{"formula": "NiAgCu3Al2", "sg": "#8", "xc": "AM05", "remark": "doubtful: it includes the strain energy of another functional's geometry", "enthalpy of mixing ΔH_mix from the C2/m end members Ag2Cu3Al2 and Ni2Cu3Al2 [meV/atom]": 16.44}